First-principles data

DyZr<sub>2</sub>N<sub>3</sub> in P-3m1, No. 164 / r2SCAN / cell volume per atom 13 A^3/atom
ZnCd<sub>2</sub>Mg<sub>2</sub>Te<sub>5</sub> in No. 119 / r2SCAN / cell volume per atom 33 A^3/atom
ordered Sb<sub>2</sub>Te<sub>0.5</sub>Se<sub>2.5</sub> in No. 8 / LDA / cell volume per atom 27 A^3/atom
ScCsS<sub>2</sub> in No. 160 / LDA / cell volume per atom 24 A^3/atom